{"formula": "AsP3", "sg": "Cm", "case": "calculated at 600 K", "xc": "r2SCAN+rVV10", "phonon frequency below which 50% of the heat is carried for a grain size of 100 nm [1/cm]": 96, "phonon frequency below which 90% of the heat is carried for a grain size of 100 nm [1/cm]": 175}
{"formula": "CaLaAsSe", "sg": "R3m", "xc": "DFT-HSE06", "ion-clamped dielectric constant": 7.85, "index of refraction (n)": 2.80, "birefringence magnitude": 0.171, "below-gap reflectance": 0.225, "electronic polarizability [Å³ per formula unit]": 18.6}
{"formula": "LiAs (lithium monoarsenide)", "sg": "P2_1/c", "case": "electrons as charge carriers", "xc": "r2SCAN with spin–orbit coupling", "remark": "The undoped crystal's own electrons and holes change the coefficient by 10 μV/K or more up to 10¹⁸ per cm³ at 600 K and up to 10¹⁹ at 900 K, and the second set's often at heavier doping and lower temperature too. Those values hang on the gap, and on giving electrons and holes the same relaxation time. r2SCAN usually makes a gap too narrow. HSE06 gives these bands a gap of 0.98 eV", "highest power factor normalised by the relaxation time at 300 K with a Seebeck coefficient of magnitude no less than 100 microvolts per K [×10¹⁰ W/(m K² s)]": 6.2}
{"formula": "double perovskite Ba2ZnMoO6", "xc": "DFT-r2SCAN", "average on-site harmonic force constant for barium [N/m]": 112, "average on-site harmonic force constant for zinc [N/m]": 103, "average on-site harmonic force constant for molybdenum [N/m]": 539, "average on-site harmonic force constant for oxygen [N/m]": 171}
{"formula": "La3AgGeTe7", "sg": "P6_3", "case": "calculated at 600 K", "xc": "r2SCAN+rVV10", "lattice thermal conductivity κ_L [W/(m·K)]": 0.62, "κ_L (isotopically pure) [W/(m·K)]": 0.63, "κ_L at 100 nm grain size [W/(m·K)]": 0.52, "thermal diffusivity α (lattice only) [mm²/s]": 0.48, "volumetric heat capacity at constant volume [MJ/(m³ K)]": 1.30, "heat-capacity-weighted phonon–phonon linewidth in per cent of frequency": 5.4}
{"formula": "Sr2CaWO6", "sg": "I4/m", "case": "holes in the valence band", "xc": "HSE06 with spin–orbit coupling", "(S²σ/τ)_max at T = 300 K [×10¹⁰ W/(m K² s)]": 28, "(S²σ/τ)_max at T = 600 K [×10¹⁰ W/(m K² s)]": 32, "(S²σ/τ)_max at T = 900 K [×10¹⁰ W/(m K² s)]": 34}
{"formula": "ilmenite-type NiMnO3", "case": "calculated at 300 K", "xc": "r2SCAN+U", "median mean free path of heat-carrying phonons [nm]": 97, "median group speed of heat-conducting phonon modes [km s⁻¹]": 4.2, "median phonon scattering time for heat-carrying modes [ps]": 19}
{"formula": "CdZn4Se5", "sg": "R3m", "xc": "r2SCAN with spin–orbit coupling", "intrinsic Seebeck coefficient at 900 K [μV/K]": -596}
{"formula": "SrMnOSe", "sg": "P2_1/m", "xc": "DFT-r2SCAN", "F_vib including zero-point energy at 50 K [meV/atom]": 37, "F_vib including zero-point energy at 100 K [meV/atom]": 33, "F_vib including zero-point energy at 200 K [meV/atom]": 14, "F_vib including zero-point energy at 298 K [meV/atom]": -15, "F_vib including zero-point energy at 600 K [meV/atom]": -145, "F_vib including zero-point energy at 1000 K [meV/atom]": -376}
{"formula": "ErS2", "sg": "P2_1/c", "case": "calculated at 300 K", "xc": "DFT-r2SCAN", "lattice thermal conductivity κ_L [W/(m·K)]": 2.6, "κ_L (isotopically pure) [W/(m·K)]": 2.6, "κ_L at 100 nm grain size [W/(m·K)]": 1.9, "thermal diffusivity α (lattice only) [mm²/s]": 1.4, "volumetric heat capacity at constant volume [MJ/(m³ K)]": 1.94, "heat-capacity-weighted phonon–phonon linewidth in per cent of frequency": 2.1}
{"formula": "SnTaF7", "sg": "P2_1/m", "xc": "DFT-r2SCAN", "shortest Ta–F bond length [Å]": 1.88, "shortest Sn–F bond length [Å]": 2.19}
{"formula": "Ba2MnO4", "sg": "I4/mmm", "case": "calculated at 300 K", "xc": "r2SCAN+U", "phonon frequency below which 50% of the heat is carried for a grain size of 100 nm [1/cm]": 86, "phonon frequency below which 90% of the heat is carried for a grain size of 100 nm [1/cm]": 331}
{"formula": "KNaS", "sg": "Pnma", "case": "electrons as charge carriers", "xc": "r2SCAN with spin–orbit coupling", "Seebeck coefficient S at T = 600 K and doping concentration 1e+18 cm⁻³ [μV/K]": -435, "Seebeck coefficient S at T = 600 K and doping concentration 1e+19 cm⁻³ [μV/K]": -242, "Seebeck coefficient S at T = 600 K and doping concentration 1e+20 cm⁻³ [μV/K]": -87}
{"formula": "NiTi4(PO4)6", "sg": "R-3", "xc": "r2SCAN+U", "O c-axis RMS displacement at 298 K [Å]": 0.097, "√⟨u_⊥c²⟩ of O at 298 K [Å]": 0.097}
{"formula": "Ta2FePtSn2", "sg": "I-42d", "xc": "r2SCAN with spin–orbit coupling", "remark": "The undoped crystal's own electrons and holes change the coefficient by 10 μV/K or more up to 10¹⁹ per cm³ at 900 K, and the second set's often at heavier doping and lower temperature too. Those values hang on the gap, and on giving electrons and holes the same relaxation time. HSE06 gives these bands a gap of 1.33 eV", "Seebeck coefficient along a at zero doping and T = 600 K [μV/K]": -288, "Seebeck coefficient along a at zero doping and T = 900 K [μV/K]": -126, "thermoelectric power of the undoped crystal parallel to the c axis at 600 K [μV/K]": -807, "thermoelectric power of the undoped crystal parallel to the c axis at 900 K [μV/K]": -535}
{"formula": "ZnInAlSe4", "sg": "I-4", "xc": "r2SCAN+rVV10", "F_vib including zero-point energy at 50 K [meV/atom]": 31, "F_vib including zero-point energy at 100 K [meV/atom]": 26, "F_vib including zero-point energy at 200 K [meV/atom]": 5, "F_vib including zero-point energy at 298 K [meV/atom]": -27, "F_vib including zero-point energy at 600 K [meV/atom]": -168, "F_vib including zero-point energy at 1000 K [meV/atom]": -413}
{"formula": "BaCaMgSb2", "sg": "Cmc2_1", "case": "calculated at 600 K", "xc": "r2SCAN+rVV10", "force from third-order IFCs as % of that from second-order IFCs at classical thermal displacements": 26, "percentage contribution of four-phonon processes to the scattering of heat-carrying phonons": 15, "percentage of κ_lat carried by phonon coherences": 11}
{"formula": "chalcopyrite magnesium silicon diphosphide", "sg": "I-42d", "xc": "DFT-r2SCAN", "% change in a per 1% change in cell volume": 0.24, "percent change in lattice parameter c per 1% change in volume": 0.53}
{"formula": "BN (boron nitride)", "sg": "P6_3/mmc", "case": "electrons as charge carriers", "xc": "HSE06 with spin–orbit coupling", "Seebeck coefficient S at T = 600 K and doping concentration 1e+18 cm⁻³ [μV/K]": -645, "Seebeck coefficient S at T = 600 K and doping concentration 1e+19 cm⁻³ [μV/K]": -447, "Seebeck coefficient S at T = 600 K and doping concentration 1e+20 cm⁻³ [μV/K]": -254, "Seebeck coefficient S at T = 600 K and doping concentration 1e+21 cm⁻³ [μV/K]": -94}
{"formula": "Zn4V2O9", "sg": "P2_1", "case": "holes in the valence band", "xc": "DFT-HSE06", "(S²σ/τ)_max at T = 300 K [×10¹⁰ W/(m K² s)]": 10, "(S²σ/τ)_max at T = 600 K [×10¹⁰ W/(m K² s)]": 16, "(S²σ/τ)_max at T = 900 K [×10¹⁰ W/(m K² s)]": 16}
{"formula": "MnCoRhGe", "sg": "F-43m", "xc": "DFT-r2SCAN", "remark": "without LO-TO splitting", "top zone-centre optical mode [1/cm]": 260}
{"formula": "BaNiMo2O8", "sg": "R-3", "case": "calculated at 600 K", "xc": "r2SCAN+U", "force from third-order IFCs as % of that from second-order IFCs at classical thermal displacements": 21, "percentage contribution of four-phonon processes to the scattering of heat-carrying phonons": 24, "percentage of κ_lat carried by phonon coherences": 42}
{"formula": "BaAu2Se2", "sg": "I4_1/amd", "case": "electrons as charge carriers", "xc": "r2SCAN with spin–orbit coupling", "Seebeck coefficient S at T = 900 K and doping concentration 1e+18 cm⁻³ [μV/K]": -595, "Seebeck coefficient S at T = 900 K and doping concentration 1e+19 cm⁻³ [μV/K]": -397, "Seebeck coefficient S at T = 900 K and doping concentration 1e+20 cm⁻³ [μV/K]": -207, "Seebeck coefficient S at T = 900 K and doping concentration 1e+21 cm⁻³ [μV/K]": -69}
{"formula": "chalcopyrite BeGeP2", "xc": "DFT-r2SCAN", "effective e_33 along the optimum direction [C/m2]": 0.16, "longitudinal d_max [pC/N]": 0.9, "maximum piezoelectric strain constant in shear [pC/N]": 1.7, "magnitude of the hydrostatic piezoelectric coefficient d_h [pC/N]": 0.0, "longitudinal g_max [mV m/N]": 9.7, "largest squared thickness coupling factor [%]": 0.1}
{"formula": "InAlSe2", "sg": "I4/mcm", "case": "electrons as charge carriers", "xc": "r2SCAN with spin–orbit coupling", "remark": "The undoped crystal's own electrons and holes change the coefficient by 10 μV/K or more up to 10²⁰ per cm³ at 300 K, up to 10²⁰ at 600 K and up to 10²⁰ at 900 K, and the second set's often at heavier doping and lower temperature too. Those values, of which some even have their sign reversed, hang on the overlap, and on giving electrons and holes the same relaxation time. r2SCAN can close a real gap. HSE06 gives these bands no gap", "Seebeck coefficient S at T = 900 K and doping concentration 1e+18 cm⁻³ [μV/K]": 1, "Seebeck coefficient S at T = 900 K and doping concentration 1e+19 cm⁻³ [μV/K]": 0, "Seebeck coefficient S at T = 900 K and doping concentration 1e+20 cm⁻³ [μV/K]": -11, "Seebeck coefficient S at T = 900 K and doping concentration 1e+21 cm⁻³ [μV/K]": -20}
{"formula": "Li2ZrTeO6", "sg": "R3", "xc": "DFT-r2SCAN", "centre of the most intense infrared absorption band [1/cm]": 662, "I_IR of the strongest band [km/mol]": 1912, "IR intensity summed over all modes [km/mol]": 9852, "maximum polar-mode LO frequency ω_LO [1/cm]": 831}
{"formula": "CaSnS2F", "sg": "P4/nmm", "case": "holes in the valence band", "xc": "r2SCAN with spin–orbit coupling", "remark": "The undoped crystal's own electrons and holes change the coefficient by 10 μV/K or more up to 10²⁰ per cm³ at 300 K, up to 10²¹ at 600 K and up to 10²¹ at 900 K, and the second set's often at heavier doping and lower temperature too. Those values, of which some even have their sign reversed, hang on the overlap, and on giving electrons and holes the same relaxation time. r2SCAN can close a real gap", "Seebeck coefficient S at T = 600 K and doping concentration 1e+18 cm⁻³ [μV/K]": -6, "Seebeck coefficient S at T = 600 K and doping concentration 1e+19 cm⁻³ [μV/K]": -6, "Seebeck coefficient S at T = 600 K and doping concentration 1e+20 cm⁻³ [μV/K]": -6, "Seebeck coefficient S at T = 600 K and doping concentration 1e+21 cm⁻³ [μV/K]": -8}
{"formula": "La7GdO12", "sg": "I212121", "case": "at 300 K", "xc": "DFT-r2SCAN", "force from third-order IFCs as % of that from second-order IFCs at classical thermal displacements": 15, "percentage contribution of four-phonon processes to the scattering of heat-carrying phonons": 3, "percentage of κ_lat carried by phonon coherences": 11}
{"formula": "Rb2CoS2", "sg": "Ibam", "xc": "r2SCAN+rVV10", "cell volume per atom [Å^3/atom]": 27.6}
{"formula": "Ca3Al2As4", "sg": "Pnnm", "case": "calculated at 300 K", "xc": "DFT-r2SCAN", "lattice thermal conductivity κ_L [W/(m·K)]": 4.2, "κ_L (isotopically pure) [W/(m·K)]": 4.2, "κ_L at 100 nm grain size [W/(m·K)]": 3.0, "thermal diffusivity α (lattice only) [mm²/s]": 2.6, "volumetric heat capacity at constant volume [MJ/(m³ K)]": 1.59, "heat-capacity-weighted phonon–phonon linewidth in per cent of frequency": 1.1}
{"formula": "MgZn3O4", "sg": "Cm", "xc": "DFT-r2SCAN", "remark": "without LO-TO splitting", "top zone-centre optical mode [1/cm]": 552}
{"formula": "Ca2AuN", "sg": "Cmcm", "xc": "r2SCAN with spin–orbit coupling", "remark": "The undoped crystal's own electrons and holes change the coefficient by 10 μV/K or more up to 10²⁰ per cm³ at 300 K, up to 10²⁰ at 600 K and up to 10²¹ at 900 K, and the second set's often at heavier doping and lower temperature too. Those values, of which some even have their sign reversed, hang on the overlap, and on giving electrons and holes the same relaxation time. r2SCAN can close a real gap. HSE06 gives these bands no gap", "thermoelectric power of the undoped crystal at 300 K with density-of-states scattering [μV/K]": -46, "thermoelectric power of the undoped crystal at 600 K with density-of-states scattering [μV/K]": -35, "thermoelectric power of the undoped crystal at 900 K with density-of-states scattering [μV/K]": -35}